Relaxed structures from a DFT study of the reaction Ge-O-H* + InMe3 → Ge-O-InMe2* + CH4 (next cycle's ligand exchange; following O-H* + GeCl4 → O-GeCl3* + HCl and then O-GeCl3* + H2O → O-GeCl2(OH)* + HCl and then O-GeCl2(OH)* + H2O → O-GeCl(OH)2* + HCl and then O-GeCl(OH)2* + H2O → O-Ge(OH)3* + HCl; the grafted Ge is bonded to one O of the surface) on α-cristobalite SiO2(101) with 4.9 single silanols per nm²

They can include metastable forms, forms that only their symmetry keeps from distorting, and reference structures, such as a clean host or a free molecule. Many lattices were held, and may come from another functional. Learned potentials proposed many of the starting structures, and made any amorphous part.

A slab (2 C, 1 Ge, 23 H, 1 In, 67 O and 32 Si atoms), relaxed in r2SCAN+rVV10 with the first 40 atoms held:
126
Lattice="12.8567 0 0 -2.0524 12.6918 0 0 0 27.5" pbc="T T F"
H 7.08 2.814 6
H 3.353 5.987 6
H -0.375 9.16 6
H 8.755 12.333 6
H 1.73 0.184 6.474
H 10.859 3.357 6.474
H 7.132 6.53 6.474
H 3.405 9.703 6.474
O 5.86 1.102 7.332
O 2.133 4.275 7.332
O 11.262 7.448 7.332
O 7.535 10.621 7.332
Si 6.589 2.542 7.355
Si 2.862 5.715 7.355
Si -0.866 8.888 7.355
Si 8.264 12.061 7.355
Si 2.254 0.294 7.843
O 9.266 0.518 7.774
Si 11.383 3.467 7.843
O 5.539 3.691 7.774
Si 7.656 6.64 7.843
O 1.812 6.864 7.774
Si 3.929 9.813 7.843
O 10.942 10.037 7.774
O 0 2.816 7.898
O 9.129 5.989 7.898
O 5.402 9.162 7.898
O 1.675 12.335 7.898
Si 5.232 0.017 8.345
O 2.383 1.84 8.29
Si 1.505 3.19 8.345
O 11.512 5.013 8.29
Si 10.634 6.363 8.345
O 7.785 8.186 8.29
Si 6.907 9.536 8.345
O 4.058 11.358 8.29
O 7.806 2.577 8.414
O 4.078 5.75 8.414
O 0.351 8.923 8.414
O 9.48 12.096 8.414
Si 9.104 1.721 8.846
Si 10.774 11.236 8.85
O 10.411 2.671 8.868
Si 5.383 4.897 8.85
O 6.683 5.853 8.863
Si 1.65 8.064 8.854
O 2.952 9.023 8.866
O -0.774 12.187 8.87
O 1.544 3.803 9.838
O 10.685 7.018 9.816
O 6.967 10.201 9.81
O 5.2 0.599 9.86
O 8.87 1.154 10.339
O 1.473 7.472 10.348
O 10.521 10.639 10.327
O 5.235 4.338 10.358
O 9.341 5.272 11.216
O 5.509 8.507 11.163
Si 6.311 9.908 11.243
O 0.203 2.127 11.35
Si 0.947 3.56 11.317
Si 10.057 6.723 11.266
Si 4.638 0.428 11.368
O 1.767 11.735 11.512
O -0.102 4.748 11.646
O 8.985 7.876 11.627
O 5.277 11.095 11.605
Si 9.478 1.315 11.831
O 3.691 1.672 11.757
Si 11.08 10.783 11.838
O 10.944 0.664 11.896
Si 5.775 4.579 11.869
Si 1.985 7.677 11.873
O -0.308 10.125 11.921
O 7.238 3.937 12.093
O 3.469 7.069 12.078
O 5.903 6.15 12.237
O 9.601 2.862 12.275
Si 5.003 7.486 12.322
O 2.096 9.24 12.256
O -1.619 12.333 12.263
O 5.896 0.453 12.397
Si 12.451 1.02 12.369
O 2.127 3.654 12.417
Si 8.793 4.258 12.363
O 11.227 6.775 12.381
O 7.465 9.903 12.373
Si 1.164 10.552 12.444
Si 5.141 12.253 12.716
O 8.49 0.505 12.828
Si -0.322 5.901 12.762
O 0.963 6.879 12.845
Si 8.771 9.023 12.751
O 10.06 9.996 12.826
Si 3.469 2.857 12.852
O 4.738 3.856 12.858
O 9.012 4.958 13.82
O 5.191 8.235 13.766
O 12.496 1.6 13.879
O 1.139 10.922 14
H 6.085 8.186 14.137
H 9.917 4.916 14.168
O -0.701 5.228 14.199
O 8.399 8.33 14.179
H 4.87 10.549 14.175
O 4.945 11.517 14.183
H 8.738 7.439 14.332
O 3.238 2.322 14.352
H 0.112 1.024 14.511
H -0.226 4.431 14.459
H 6.859 2.171 14.656
H 3.891 1.68 14.778
H 1.99 1.209 14.979
O 1.627 0.341 15.262
Ge 1.002 12 15.392
O 4.426 0.35 15.478
H 8.358 1.811 15.545
C 7.272 1.872 15.623
In 4.347 12.688 16.16
H 7.007 2.632 16.36
H 0.76 10.005 16.46
H 3.853 10.121 16.781
O 0.818 10.919 16.76
C 4.319 10.922 17.361
H 5.327 10.619 17.648
H 3.719 11.083 18.257

A slab (2 C, 1 Ge, 23 H, 1 In, 67 O and 32 Si atoms), relaxed in r2SCAN+rVV10 with the first 40 atoms held:
126
Lattice="12.8567 0 0 -2.0524 12.6918 0 0 0 27.5" pbc="T T F"
H 7.08 2.814 6
H 3.353 5.987 6
H -0.375 9.16 6
H 8.755 12.333 6
H 1.73 0.184 6.474
H 10.859 3.357 6.474
H 7.132 6.53 6.474
H 3.405 9.703 6.474
O 5.86 1.102 7.332
O 2.133 4.275 7.332
O 11.262 7.448 7.332
O 7.535 10.621 7.332
Si 6.589 2.542 7.355
Si 2.862 5.715 7.355
Si -0.866 8.888 7.355
Si 8.264 12.061 7.355
Si 2.254 0.294 7.843
O 9.266 0.518 7.774
Si 11.383 3.467 7.843
O 5.539 3.691 7.774
Si 7.656 6.64 7.843
O 1.812 6.864 7.774
Si 3.929 9.813 7.843
O 10.942 10.037 7.774
O 0 2.816 7.898
O 9.129 5.989 7.898
O 5.402 9.162 7.898
O 1.675 12.335 7.898
Si 5.232 0.017 8.345
O 2.383 1.84 8.29
Si 1.505 3.19 8.345
O 11.512 5.013 8.29
Si 10.634 6.363 8.345
O 7.785 8.186 8.29
Si 6.907 9.536 8.345
O 4.058 11.358 8.29
O 7.806 2.577 8.414
O 4.078 5.75 8.414
O 0.351 8.923 8.414
O 9.48 12.096 8.414
Si 9.107 1.721 8.849
Si 10.776 11.236 8.849
O 10.41 2.675 8.867
Si 5.38 4.895 8.854
O 6.681 5.852 8.863
Si 1.65 8.063 8.851
O 2.952 9.022 8.867
O -0.773 12.188 8.869
O 5.207 0.619 9.85
O 1.537 3.827 9.823
O 10.681 7.016 9.819
O 6.947 10.196 9.817
O 8.913 1.152 10.349
O 1.463 7.454 10.336
O 10.539 10.641 10.332
O 5.22 4.337 10.361
O 9.292 5.303 11.223
O 5.502 8.506 11.192
Si 4.61 0.442 11.343
O 0.181 2.15 11.314
Si 0.929 3.584 11.295
Si 10.039 6.739 11.265
Si 6.297 9.913 11.257
O 1.751 11.735 11.438
O -0.124 4.772 11.619
O 8.99 7.916 11.616
O 5.264 11.1 11.631
O 3.648 1.672 11.727
Si 11.082 10.812 11.846
Si 9.476 1.342 11.857
Si 5.735 4.561 11.884
Si 1.972 7.671 11.857
O 10.945 0.714 12.019
O -0.313 10.146 11.981
O 7.207 3.934 12.106
O 3.451 7.059 12.078
O 2.099 9.24 12.201
O -1.61 12.366 12.243
O 9.578 2.896 12.28
O 5.869 6.132 12.257
Si 4.982 7.476 12.337
O 5.854 0.459 12.39
Si 12.483 1.064 12.388
O 2.112 3.689 12.383
Si 8.755 4.283 12.369
O 11.201 6.778 12.391
O 7.456 9.92 12.383
Si 1.191 10.563 12.408
Si 5.11 12.278 12.719
O 8.454 0.537 12.827
Si 3.412 2.836 12.85
Si -0.339 5.907 12.753
O 0.939 6.899 12.838
Si 8.772 9.049 12.752
O 10.048 10.042 12.836
O 4.706 3.817 12.867
O 8.978 4.985 13.827
O 5.154 8.215 13.789
O -0.215 1.66 13.884
O 1.303 10.963 13.953
H 9.883 4.937 14.17
O -0.697 5.217 14.186
H 6.046 8.174 14.164
O 8.426 8.344 14.179
H 4.815 10.62 14.225
O 4.89 11.586 14.207
O 3.077 2.284 14.307
H 8.742 7.44 14.305
H 0.456 1.221 14.442
H -0.216 4.417 14.428
H 6.524 2.31 14.517
H 3.636 1.639 14.82
H 8.104 2.008 15.28
Ge 0.978 11.847 15.438
O -0.641 12.573 15.372
C 7.027 2.049 15.451
O 4.216 0.371 15.645
H -1.279 11.96 15.756
In 6.277 0.168 16.13
H 6.811 2.825 16.187
H 1.074 9.741 16.318
O 0.921 10.614 16.697
H 3.814 10.354 17.035
C 4.407 11.179 17.437
H 5.449 10.869 17.524
H 4.022 11.42 18.429

A slab (2 C, 1 Ge, 23 H, 1 In, 67 O and 32 Si atoms), relaxed in r2SCAN+rVV10 with the first 40 atoms held:
126
Lattice="12.8567 0 0 -2.0524 12.6918 0 0 0 27.5" pbc="T T F"
H 7.08 2.814 6
H 3.353 5.987 6
H -0.375 9.16 6
H 8.755 12.333 6
H 1.73 0.184 6.474
H 10.859 3.357 6.474
H 7.132 6.53 6.474
H 3.405 9.703 6.474
O 5.86 1.102 7.332
O 2.133 4.275 7.332
O 11.262 7.448 7.332
O 7.535 10.621 7.332
Si 6.589 2.542 7.355
Si 2.862 5.715 7.355
Si -0.866 8.888 7.355
Si 8.264 12.061 7.355
Si 2.254 0.294 7.843
O 9.266 0.518 7.774
Si 11.383 3.467 7.843
O 5.539 3.691 7.774
Si 7.656 6.64 7.843
O 1.812 6.864 7.774
Si 3.929 9.813 7.843
O 10.942 10.037 7.774
O 0 2.816 7.898
O 9.129 5.989 7.898
O 5.402 9.162 7.898
O 1.675 12.335 7.898
Si 5.232 0.017 8.345
O 2.383 1.84 8.29
Si 1.505 3.19 8.345
O 11.512 5.013 8.29
Si 10.634 6.363 8.345
O 7.785 8.186 8.29
Si 6.907 9.536 8.345
O 4.058 11.358 8.29
O 7.806 2.577 8.414
O 4.078 5.75 8.414
O 0.351 8.923 8.414
O 9.48 12.096 8.414
Si 9.104 1.72 8.846
Si 10.773 11.236 8.849
O 10.411 2.67 8.869
Si 5.383 4.897 8.851
O 6.683 5.853 8.864
Si 1.651 8.064 8.854
O 2.953 9.023 8.867
O -0.774 12.187 8.87
O 1.545 3.802 9.839
O 10.685 7.017 9.817
O 6.968 10.203 9.81
O 5.202 0.599 9.86
O 8.87 1.152 10.339
O 1.476 7.471 10.348
O 10.515 10.639 10.325
O 5.235 4.339 10.359
O 9.343 5.272 11.223
O 5.514 8.506 11.164
Si 6.313 9.909 11.243
Si 0.948 3.563 11.318
Si 10.058 6.724 11.268
Si 4.64 0.43 11.368
O 0.202 2.13 11.356
O 1.767 11.739 11.513
O -0.098 4.754 11.646
O 8.987 7.878 11.627
O 5.276 11.094 11.605
Si 9.479 1.312 11.83
O 3.693 1.675 11.755
Si 11.081 10.782 11.832
O 10.946 0.661 11.894
Si 5.776 4.579 11.87
Si 1.988 7.68 11.873
O -0.307 10.122 11.902
O 7.239 3.936 12.093
O 3.472 7.072 12.081
O 5.905 6.149 12.24
O 9.602 2.859 12.273
Si 5.008 7.487 12.324
O 2.099 9.243 12.251
O -1.614 12.332 12.258
O 5.898 0.454 12.397
Si 12.452 1.018 12.369
O 2.129 3.657 12.419
Si 8.793 4.255 12.366
O 11.229 6.778 12.383
O 7.469 9.908 12.372
Si 1.161 10.551 12.437
Si 5.142 12.251 12.716
O 8.492 0.501 12.828
Si -0.319 5.906 12.764
O 0.966 6.885 12.847
Si 8.774 9.026 12.751
O 10.066 9.996 12.826
Si 3.47 2.856 12.853
O 4.739 3.856 12.861
O 9.012 4.947 13.826
O 5.198 8.238 13.767
O 12.493 1.59 13.882
O 1.115 10.914 13.993
H 6.093 8.187 14.137
H 9.915 4.905 14.174
O -0.696 5.233 14.201
O 8.397 8.337 14.179
H 4.884 10.544 14.172
O 4.941 11.513 14.183
H 8.755 7.458 14.349
O 3.237 2.316 14.351
H 0.112 1.014 14.512
H -0.211 4.445 14.468
H 6.809 2.216 14.712
H 3.886 1.666 14.771
H 1.985 1.206 14.994
O 1.621 0.338 15.275
Ge 0.991 11.988 15.387
O 4.419 0.335 15.463
H 8.356 1.756 15.464
C 7.283 1.859 15.63
In 4.335 12.682 16.163
H 7.112 2.597 16.416
H 0.763 9.99 16.446
H 4.048 10.074 16.771
O 0.807 10.903 16.751
C 4.275 10.939 17.399
H 5.224 10.769 17.909
H 3.477 11.043 18.135

A slab (2 C, 1 Ge, 23 H, 1 In, 67 O and 32 Si atoms), relaxed in r2SCAN+rVV10 with the first 40 atoms held:
126
Lattice="12.8567 0 0 -2.0524 12.6918 0 0 0 27.5" pbc="T T F"
H 7.08 2.814 6
H 3.353 5.987 6
H -0.375 9.16 6
H 8.755 12.333 6
H 1.73 0.184 6.474
H 10.859 3.357 6.474
H 7.132 6.53 6.474
H 3.405 9.703 6.474
O 5.86 1.102 7.332
O 2.133 4.275 7.332
O 11.262 7.448 7.332
O 7.535 10.621 7.332
Si 6.589 2.542 7.355
Si 2.862 5.715 7.355
Si -0.866 8.888 7.355
Si 8.264 12.061 7.355
Si 2.254 0.294 7.843
O 9.266 0.518 7.774
Si 11.383 3.467 7.843
O 5.539 3.691 7.774
Si 7.656 6.64 7.843
O 1.812 6.864 7.774
Si 3.929 9.813 7.843
O 10.942 10.037 7.774
O 0 2.816 7.898
O 9.129 5.989 7.898
O 5.402 9.162 7.898
O 1.675 12.335 7.898
Si 5.232 0.017 8.345
O 2.383 1.84 8.29
Si 1.505 3.19 8.345
O 11.512 5.013 8.29
Si 10.634 6.363 8.345
O 7.785 8.186 8.29
Si 6.907 9.536 8.345
O 4.058 11.358 8.29
O 7.806 2.577 8.414
O 4.078 5.75 8.414
O 0.351 8.923 8.414
O 9.48 12.096 8.414
Si 9.105 1.718 8.85
Si 5.382 4.895 8.846
Si 10.775 11.24 8.841
O 10.409 2.672 8.866
O 6.681 5.854 8.863
Si 1.652 8.063 8.852
O 2.949 9.027 8.866
O -0.772 12.188 8.87
O 1.556 3.812 9.836
O 10.665 7.02 9.821
O 6.943 10.216 9.807
O 5.197 0.585 9.861
O 8.896 1.13 10.338
O 5.23 4.309 10.34
O 1.498 7.45 10.342
O 10.528 10.649 10.319
O 5.478 8.568 11.19
O 0.178 2.181 11.349
Si 0.952 3.596 11.314
O 9.325 5.329 11.281
Si 10.055 6.769 11.292
Si 6.294 9.963 11.255
Si 4.662 0.48 11.381
O -0.068 4.81 11.637
O 5.291 11.166 11.643
O 1.786 11.803 11.631
O 3.707 1.739 11.704
O 9.022 7.951 11.667
Si 9.499 1.32 11.831
Si 5.796 4.581 11.834
Si -1.742 10.832 11.811
O 10.968 0.667 11.93
Si 2.026 7.684 11.856
O -0.281 10.149 11.882
O 7.243 3.908 12.058
O 5.951 6.16 12.131
O 3.498 7.067 12.102
O 9.637 2.883 12.207
O 2.14 9.259 12.181
O -1.556 12.385 12.211
Si 5.045 7.482 12.316
O 5.925 0.562 12.389
Si 12.478 1.047 12.366
O 2.122 3.675 12.431
Si 8.789 4.249 12.371
O 11.253 6.817 12.382
O 7.466 9.943 12.367
Si 1.189 10.541 12.438
Si 3.488 2.9 12.819
O 4.738 3.918 12.849
Si -0.297 5.948 12.763
Si 8.795 9.121 12.769
O 10.09 10.092 12.823
Si 5.135 12.321 12.766
O 8.511 0.547 12.854
O 0.98 6.948 12.859
O 5.289 8.139 13.787
O 12.578 1.613 13.879
O 8.946 4.843 13.871
O 1.111 10.734 14.041
H 9.843 4.903 14.222
O -0.635 5.273 14.207
H 6.175 8.038 14.162
O 8.448 8.518 14.237
O 4.784 11.663 14.22
O 3.295 2.308 14.313
H -0.192 4.446 14.429
H 11.348 8.49 14.353
H 5.097 10.768 14.394
H 0.184 1.034 14.511
H 4.003 1.725 14.676
H 9.184 8.205 14.777
H 2.147 1.146 14.926
H 3.271 12.409 15.109
H 3.33 8.355 15.216
O 1.753 0.312 15.268
O 4.514 0.2 15.363
C -1.354 8.459 15.433
Ge 1.023 11.859 15.466
H 2.59 6.819 15.701
H 11.215 7.479 15.819
In 0.734 8.81 15.777
C 2.645 7.885 15.922
H 10.938 9.257 15.916
O 0.865 10.711 16.706
H 3.026 8.033 16.934
